Calculated properties

According to LDA, SrSiO3 in #148 has a lowest optical phonon at the zone centre (negative if imaginary) of 149.7 cm⁻¹.

According to LDA, SrAgO2 in P4/mmm has an elastic Debye temperature of 420.9 K.

At the r²SCAN level, MAX-phase Zr2InN (-1% biaxial strain in the (11-20) plane) shows a lattice constant a of 3.273 Å, a lattice constant c of 14.75 Å, a density of 7.491 g/cm³, a mean distance to the nearest neighbour of 2.466 Å, a shortest distance from Zr to its first shell of neighbours of 2.256 Å and a longest distance from Zr to its first shell of neighbours of 2.275 Å. Experimentally, unstrained Zr2InN (MAX phase, P63/mmc) has a = 3.27, c = 14.83 Å. Experimentally, unstrained Zr2InN (P63/mmc) has a density of 7.53 g/cm³ (theoretical density from lattice parameters).

According to r²SCAN, CuPtF6 in R-3 (+1% uniaxial strain along [0001]) has a lowest optical phonon at the zone centre (negative if imaginary) of -1114 cm⁻¹.